First-principles data

Within HSE06, a hafnium interstitial in baddeleyite-type hafnium oxide (net spin 0 μB at charge +4 and 1 μB at charge +3) (remark: an unsure charge correction; such energies were too low in their lab check) is found to have a vertical photoluminescence energy for electron capture at charge +4 of 1.62 eV and a vertical excitation energy from the defect level to the CBM, initial charge state +3 of 3.30 eV.
t-phase (P42/nmc) Hf$_{0.5}$Zr$_{0.5}$O$_{2}$ with Ge dopants on 6.25% of cation sites and non-charge-compensating vacancies on 1.56% of O sites (stress-free, one quasi-random Hf15Zr15Ge2O63 cell) was studied in r2SCAN+rVV10 (remark: the tetragonal cell is distorted, and is tetragonal only on average), where its CN_eff(Ge) equals 3.5, its mean bond length around Ge equals 1.862 Å, its CN_eff(Hf) equals 6.4, its mean bond length around Hf equals 2.124 Å, its CN_eff(Zr) equals 6.5 and its mean bond length around Zr equals 2.141 Å.
Within B3LYP-D4/C-PCM, the second transition state in the aqueous cleavage of the Ge-Si bond of GeH-Si at a corner of a ten-atom cage cut from silicon and capped with H, as on a (111) face, with Si elsewhere (a cluster model of SiGe) by F⁻ (3 further explicit waters, etchant at 1 mol/L, direct path with no adduct; at this point: H transfer) is found to have a distance between the central Ge and the leaving Si of 4.335 Å and an imaginary frequency (absolute value) of 972 1/cm.
CF4 adsorbed on bare Cu(111) (coverage 1.14 per nm², intact) was studied in r2SCAN+rVV10, where its minimum nonbonded F(ads)···Cu(surf) distance equals 3.17 Å and its maximum adsorption-induced C–F bond length change equals -0.002 Å.
A surface Ru atom (bonded to 6 Al and 4 Ru, and to C and O of the adsorbate; 0.1 Å above the adsorbate-free surface's top heavy atom) beside intact adsorbed acetic acid on clean RuAl(110) slab (coverage 1.00 per nm²) was studied in r2SCAN ΔSCF on r2SCAN+rVV10 geometries (remark: its lab check passed, but had no case like this), where its Ru 3d5/2 core-level shift with respect to the substrate line equals 0.46 eV, its Ru 3d5/2 initial-state shift vs. the substrate line equals 0.44 eV and its ΔBE_final(Ru 3d5/2) vs. substrate peak equals 0.02 eV.
Within r2SCAN+rVV10, polar orthorhombic (Pca21) Hf0.5Zr0.5O2 ((001) film at +2% biaxial strain, one quasi-random Hf16Zr16O64 cell) is found to have a volumetric mass density of 8.042 g cm⁻³ and an effective IR-active phonon frequency of 287 1/cm.
The (3 2 $\bar{1}$) surface plane of WSi$_{2}$ (tungsten disilicide) (C11b structure, unreconstructed, vicinal to (110), lowest-energy edge termination in PBEsol at midway chemical potentials, whose least coordinated atom is Si with 5 neighbours, stoichiometric) was studied in r2SCAN+rVV10 on rescaled PBEsol geometries (remark: not checked against measurements), where its work function φ equals 4.52 eV.
an isolated system of one neutral hydrogen atom and one neutral bismuth atom (lowest electronic state found, relative to the separate atoms) was studied in scalar-relativistic PBE0 (remark: not checked against measurements; lacks spin-orbit coupling, which matters here), where its E$_{int}$ at R = 0.5 Å equals 151.5 eV, its E$_{int}$ at R = 0.6 Å equals 87.20 eV, its E$_{int}$ at R = 0.7 Å equals 52.61 eV, its E$_{int}$ at R = 0.8 Å equals 32.41 eV, its E$_{int}$ at R = 0.9 Å equals 19.83 eV and its E$_{int}$ at R = 1 Å equals 11.72 eV.
A Zn atom (bonded to 4 O; 2.51 Å from the defect) at interstitial H (charge +1; as a hydroxyl; nearest metals Ga at 2.5 Å, Zn at 2.5 Å, Zn at 2.7 Å, Ga at 2.8 Å and Ga at 3.0 Å) in amorphous InGaZnO$_{4}$ (a-InGaZnO$_{4}$) was studied in r2SCAN (remark: not checked against measurements; a learned potential made the glass; includes a lasting rearrangement of the glass; without the cell's charged background, about 0.2 eV higher per unit of positive charge; with the core hole its sign may differ), where its ΔE$_{B}$(Zn 1s, initial state) with respect to the pristine-film Zn average equals -0.03 eV and its Zn 1s binding energy shift without final-state effects, relative to the same atom in the absence of the defect equals 0.28 eV.
A complex of a boron atom occupying a silicon lattice site and an interstitial hydrogen atom in low quartz (silica) (charge 0, C1 symmetry, local vibrational mode: the 3rd highest of 7) was studied in RPBE at r2SCAN's lattice (remark: its lab check passed, but had no case like this), where its vibrational frequency in the harmonic approximation equals 1286 1/cm.
Mg_i in Si-rich a-SiN:H with 13 at.% H (charge 0, mean over cells' lowest sites) was studied in r2SCAN (remark: this method missed its lab check; the glass is a bond-switching model), where its d$_{min}$(Mg–X), X = any neighbouring atom equals 1.90 Å.
polar orthorhombic HfO$_{2}$ (space group 29) with cation-site In at 12.5% and compensating O vacancies on 3.12% of the O sublattice (stress-free, one quasi-random Hf28In4O62 cell, uniform polarization reversal with the polar and spacer layers swapping roles) was studied in LDA (remark: the same calculation in r2SCAN+rVV10 missed its lab check; real films switch at far lower fields), where its intrinsic coercive field from max. dE/dP along the path, forward switching equals 11.7 MV/cm and its intrinsic coercive field for backward switching, from the steepest slope of the energy path equals 14.4 MV/cm.
Within optB88-vdW//rev-vdW-DF2, SiI$_{4}$ adsorbed at the (011) face of PtSi with Si termination (axis convention b < a < c) (remark: the same calculation in rev-vdW-DF2 missed its lab check on binding energies; a pose with a barely broken bond is lower; some starts fell apart, so it may be short-lived) is found to have a free energy of adsorption with harmonic vibrational contributions at 200 °C and 10 Pa of 0.48 eV, a free energy of adsorption with harmonic vibrational contributions at 300 °C and 10 Pa of 0.74 eV and a free energy of adsorption with harmonic vibrational contributions at 400 °C and 10 Pa of 1.00 eV.
Within optB88-vdW//rev-vdW-DF2, C2H4 adsorbed on Rh(111) precovered with 4.0 CH per nm² (1.01 nm² cell) (remark: the same calculation in rev-vdW-DF2 missed its lab check on clean surfaces) is found to have a chemisorption or physisorption energy (negative if bound) of -1.04 eV and a shift in adsorption energy vs. the clean surface (positive if weaker) of 0.19 eV.
Within transition-state theory on CCSD(T)//PBE0-D3(BJ) with Lindemann falloff, the gas-phase reaction Si(CH3)3(OH) → Si(CH3)2(O) + CH4 (remark: the same calculation in ωB97M-V missed its lab check on main-group rates) is found to have a log10 of the rate constant in s⁻¹ at 300 °C in 100 Pa of N$_{2}$ of -11.4.
MgO in the rock-salt structure ((111) film at -2% biaxial strain, space group R-3m, pseudocubic axes a ≤ b ≤ c, single domain at 0 K and fixed strain) was studied in PBEsol (remark: not checked against measurements; r2SCAN+rVV10 misses the rise in permittivity seen in real (Be,Mg)O films), where its directionally averaged static relative permittivity ε$_{r}$ equals 9.20, its static dielectric constant ε$_{s}$ normal to the film plane equals 9.24, its static dielectric constant along a equals 9.20, its static dielectric tensor component ε$_{bb}$ equals 9.20 and its c-axis static κ equals 9.20.
An O atom (bonded to 3 Ga; 3.66 Å from the defect) at interstitial H (charge -1; as a hydroxyl; nearest metals Ga at 2.5 Å, In at 2.6 Å, Ga at 2.7 Å, Ga at 3.0 Å and Ga at 3.1 Å) in amorphous In-Ga-O with In:Ga = 1:5 was studied in r2SCAN (remark: not checked against measurements; a learned potential made the glass; metals trap two of the electrons, and in HSE06 such forms are almost never as stable as charge +1; without the cell's charged background, about 0.2 eV higher per unit of positive charge; with the core hole its sign may differ), where its ΔE$_{B}$(O 1s, initial state) with respect to the pristine-film O average equals -0.39 eV and its O 1s binding energy shift without final-state effects, relative to the same atom in the absence of the defect equals -0.04 eV.
Sb in place of one Ta atom 0.8 Å below the Si-terminated TaSi2(10-12) surface (Sb relaxes off the site) was studied in BEEF-vdW on rescaled rev-vdW-DF2 geometries (remark: the same calculation in rev-vdW-DF2 missed its lab check on pure metals; metastable, as the impurity lies lower away from the site), where its substitution energy of Sb for Ta (Sb referenced to gas-phase SbH$_{3}$ minus 3/2 H$_{2}$, Ta to solid Ta) equals 0.44 eV.
Within ωB97M-V/C-PCM//B3LYP-D4, Si-Si bond cleavage in Si(OH)$_{3}$-SiH$_{3}$ (a cluster model of silicon) by F⁻ in aqueous solution (6 further explicit waters, etchant at 1 mol/L, associative path) (remark: this method missed its lab check) is found to have a ΔG of the reactant complex vs. separated reactants (25 °C) of -3.8 kJ mol⁻¹, a Gibbs free energy of the first transition state (Si-F bond formation) relative to the separated reactants at 25 °C of 29.9 kJ mol⁻¹, a G$_{rel}$ of the 1st intermediate (adduct, T = 25 °C, referenced to separated reactants) of 15.7 kJ mol⁻¹, a free energy of the second transition state (Si–Si bond breaking) with respect to the isolated reactants at 25 °C of 35.8 kJ mol⁻¹, a second-intermediate free energy referenced to the free reactants (bond broken, entering group bonded to the centre, 25 °C) of 5.4 kJ mol⁻¹ and a ΔG(TS3, H transfer) vs. separated reactants at 25 °C of 6.7 kJ mol⁻¹.
the gas-phase dissociative ionization e⁻ + GaH(PH3) → GaH⁺ + PH3 + 2 e⁻ was studied in PBE0-D3(BJ)//ωB97X-D3(BJ) (remark: not checked against measurements), where its thermochemical threshold at 0 K equals 8.67 eV.
Within ωB97M-V//ωB97X-D3(BJ), gaseous RhCp(PF3) (name: (cyclopentadienyl)(trifluorophosphine)rhodium) (remark: not checked against measurements; a ground state's spin is unsure) is found to have an ionisation energy (vertical) of 7.13 eV, an adiabatic ionization energy of 6.79 eV, an EA (vertical) of 1.21 eV and an EA_adiab of 1.76 eV.
Within r2SCAN, interstitial F in diamond cubic Si in Fd-3m (in its lowest form at each charge) is found to have an isotropic elastic dipole in charge state -1 with the Fermi level at the VBM (positive for lattice expansion) of 3.5 eV.
wurtzite-type Al$_{0.67}$Sc$_{0.33}$N with lanthanum substituted on 16.7% of the cation sites ((0001) film at +1% biaxial strain, one quasi-random Al24Sc16La8N48 cell) was studied in HSE06 on r2SCAN+rVV10 geometries (remark: this method missed its lab check), where its computed energy band gap (counting any defect levels) equals 3.20 eV.
the gas-phase insertion MoH2Cp2 + SiH2 → MoH(SiH3)Cp2 was studied in PBE0-D3(BJ)//ωB97X-D3(BJ) (remark: the same calculation in ωB97M-V missed its lab check on activation energies), where its enthalpy of activation at 298 K (singlet pathway, from separated reactants) equals -100.8 kJ mol⁻¹.
Within r2SCAN+rVV10, wurtzite-type GaN with ytterbium substituted on 16.7% of the cation sites (stress-free, one quasi-random Ga40Yb8N48 cell) (remark: not checked against measurements) is found to have a static k value perpendicular to the c-axis at fixed strain of 10.15 and a low-frequency dielectric constant for E ∥ c, clamped cell of 11.88.
gaseous Ru(Me-amd)2(CO)2 (name: dicarbonylbis(N,N'-dimethylacetamidinato)ruthenium) was studied in PBE0-D3(BJ)//ωB97X-D3(BJ) (remark: not checked against measurements), where its ionisation energy (vertical) equals 6.88 eV, its adiabatic ionization energy equals 6.63 eV, its EA_adiab equals 0.25 eV and its E(neutral) − E(anion) at the anion's equilibrium geometry equals 2.02 eV.
the gas-phase dissociative ionization e⁻ + Ge(OH)(hfac) → Ge(hfac) + OH⁺ + 2 e⁻ (hfac: hexafluoroacetylacetonato) was studied in r2SCAN-D4//ωB97X-D3(BJ) (remark: not checked against measurements), where its thermochemical threshold at 0 K equals 16.71 eV.
interfacial Ta at coincident Ru(0001)/low-quartz SiO$_{2}$(0001) (O-terminated) (one solute atom per 0.82 nm², matched at 13:4 surface cells, rotated by 13.9°, SiO2 strained by -0.9% and -0.9%) was studied in RPBE (remark: not checked against measurements; an idealized interface, with no sites tried inside the SiO2; a lower, rearranged form isn't counted), where its min E$_{seg}$ vs. substitutional solute in bulk Ru (E$_{seg}$ < 0: segregation favored) equals -1.96 eV.
Within HSE06 ΔSCF on r2SCAN geometries, an In atom (with a share of the trapped electrons; neighbours O at 2.14, 2.16, 2.21 and 2.21 Å; H at 2.37 Å; nearest metal In at 3.00 Å; 2.37 Å from the defect) at an O vacancy holding one H (charge -1; as H on metal; the missing O was bonded to 2 In and 2 Zn; nearest metals Zn at 1.9 Å, Zn at 2.0 Å, In at 2.2 Å, In at 2.4 Å and Zn at 3.3 Å) in amorphous In-Zn-O with In:Zn = 1:2 (remark: not checked against measurements; a learned potential made the glass; it may ionize in a larger cell; metals trap two of the electrons, and in HSE06 such forms are almost never as stable as charge +1; without the cell's charged background, about 0.2 eV higher per unit of positive charge) is found to have a core-electron binding energy shift ΔCEBE of In 3d from the In mean in the defect-free film of -0.44 eV.
Within r2SCAN+rVV10, WCl$_{6}$ adsorbed on OH-terminated amorphous Al$_{2}$O$_{3}$ (7.2 OH nm⁻²) (coverage 0.90 per nm², intact) (remark: one small patch, and a learned potential made the glass; the surface is metastable, as it has a lower form; a bond of the surface opens) is found to have a surface deformation energy of 0.02 eV, an adsorbate strain energy (distortion/interaction analysis) of 0.02 eV, an interaction energy between the deformed adsorbate and the deformed surface of -0.89 eV and a nonlocal correlation contribution to the adsorption energy (dispersion) of -0.52 eV.
gaseous CuO⁺ (triplet, cation of: copper monoxide) was studied in ωB97X-D3(BJ), where its Hirshfeld charge of the copper atom equals 0.90 e, its Hirshfeld charge of the oxygen atom equals 0.10 e, its Hirshfeld atomic spin population of copper equals 0.27 and its Hirshfeld atomic spin population of oxygen equals 1.73.
rock-salt nickel hydride was studied in PBEsol + Boltzmann transport with electron-phonon scattering (remark: the same calculation in r2SCAN missed its lab check on Hall coefficients for a constant mean free path), where its ordinary Hall coefficient R$_{0}$ in the weak-field limit at 295 K (negative for electron-like carriers) equals -0.159 ×10⁻¹⁰ m³/C and its Hall mobility limited by electron-phonon scattering at T = 295 K equals 4.0 cm2/V·s.